First-principles data

When ScHf2Al2 in P4/mbm, no. 127 is calculated with DFT-r2SCAN, the scandium electric field gradient (V_zz) is 1.22 ×10²¹ V/m², the quadrupole asymmetry parameter for scandium is 0.00, the magnitude of e²qQ/h at the Sc site is 6.49 MHz, the highest zero-field quadrupole resonance frequency of the Sc nuclei is 1.39 MHz, the hafnium electric field gradient (V_zz) is -26.1 ×10²¹ V/m² and the quadrupole asymmetry parameter for hafnium is 0.40.